Calculated properties

| Formula | Space group | System | Method | Remark | Result |
|---|---|---|---|---|---|
| LaCoNiAs2 | Cmme | silicon-for-arsenic substitution (SiAs) (4-fold site), substitution level 1/12 | r2SCAN-L | doubtful: it includes the strain energy of another functional's geometry | substitutional energy 0.3 eV |
| L12 TiPt3 | Pm-3m | Ce substituting for Ti, 1 in 8 | LDA+U | - | DOS near EF (about ±0.4 eV) 1.064 states/eV per atom |
| La2IrNi4Sb3 | P-4m2 | neutral nickel on the antimony site (NiSb) (4-fold site), 30-atom supercell | r2SCAN+rVV10 | - | DOS near EF (about ±0.4 eV) 0.844 states/eV per atom |
| In3Ga4Sb7 | P1 | - | r2SCAN | - | lattice parameter a 4.462 Å; cell parameter along the b axis 7.725 Å; c-axis lattice parameter 13.41 Å |
| IrAl2 | P31m | tin-for-aluminum substitution (SnAl) (13-fold site), substitution level 1/36 | r2SCAN | - | lattice parameter a 7.124 Å; c-axis lattice parameter 2.983 Å; ⟨d⟩ from the doped site to its 13 NNs 2.855 Å; change in average atomic volume 0.921 % |
| ZrTi2SnSe8 | C2/m | neutral missing selenium atom (VSe) (next to 1 Sn, 1 Ti and 1 Zr), 36-atom supercell | r2SCAN+D3(BJ) | - | average outward relaxation of the first-neighbor shell around the defect 0.211 Å; displacement d_max of the most displaced host atom 0.448 Å |
| MgTi2C | P63/mmc | - | r2SCAN | - | E_form -0.6 eV/atom |
| chalcopyrite CuGaTe2 | I-42d | Cr substituting for Ga, 1 in 10 | PBEsol+DMFT | - | largest long-lived d-shell local moment in the paramagnetic state 4.399 Bohr magnetons; largest equal-time local magnetic moment of any d shell 4.478 Bohr magnetons |